Simulation summary

Mg2HgZnS4 in I-42m; DFT (r2SCAN) (remark: no self-trapped carrier was found); self-trapping energy for holes 0.00 eV
AlSe in R3m, #160; r²SCAN+rVV10 (remark: no self-trapped carrier was found); self-trapping energy for holes 0.00 eV
AlAg2BS4 in I-4, #82; r²SCAN+rVV10 (remark: no self-trapped carrier was found); self-trapping energy for holes 0.00 eV
Sc4C3 in I-43d, #220; DFT (r2SCAN) (remark: no self-trapped carrier was found); self-trapping energy for holes 0.00 eV
BeCd4Se5 in I-4, #82; r²SCAN+rVV10 (remark: no self-trapped carrier was found); self-trapping energy for holes 0.00 eV
γ′-GaSe; r²SCAN+rVV10 (remark: no self-trapped carrier was found); self-trapping energy for holes 0.00 eV
HgMg2S3 in Cmc21, #36; DFT (r2SCAN); self-trapping energy for holes 0.20 eV; single-particle level of the hole polaron measured from the VBM 1.16 eV
Ga2Si2O7 in C2/m, #12; DFT (r2SCAN); self-trapping energy for holes 1.322 eV; single-particle level of the hole polaron measured from the VBM 3.18 eV